| crystal | space group | method | net spin moment [μB per atom] |
|---|---|---|---|
| Li$_2$Al$_2$SiO$_6$ | Cc, monoclinic | hybrid DFT (HSE06) | 0.00 |